- TaMo (P4mm, No. 99): WC density of states within about 0.4 eV of the Fermi energy 0.690 states/eV per atom
- WIrCo2 (Cmcm, No. 63): optB88-vdW density of states within about 0.2 eV of the Fermi energy 0.833 states/eV per atom, spin polarization near the Fermi level 6.88 %, maximum site-projected spin moment 0.337 μB
- ordered Ge0.3Si0.7 (I-4m2, No. 119), V_Si^{×} (site 4 of 4), 50-site supercell, μ_Si at the Si-rich limit: DFT (LDA) (remark: doubtful: it includes the strain energy of another functional's geometry) ΔEf 3.14 eV
- Ca2Ru2O7 (I4_1/amd, No. 141), Gd_Ca, 1 of 8 replaced: DFT-HSE06 (remark: doubtful: it includes the strain energy of another functional's geometry) substitution energy E_sub -10.70 eV
- Hg4Zn2Se3Te2S (Cm): DFT-r2SCAN formation energy per atom -0.36 eV per atom
- GeS2 (Fdd2, No. 43): optB88-vdW (remark: doubtful: it includes the strain energy of another functional's geometry) formation energy per atom -0.41 eV per atom; vs experiment: GeS2 (phase not stated): formation enthalpy -0.4332 eV/atom (298 K)
- AlGaS2I2 (Pc, No. 7): BEEF-vdW me* 0.47 m0
- BaPdTe (100) surface (I4_1md, No. 109), 9.2 Å thick layer: DFT-r2SCAN mean nearest-neighbour distance 2.858 angstrom, vertical distance between the film's topmost and bottommost nuclei 7.469 angstrom, minimum distance between any two atoms 2.585 angstrom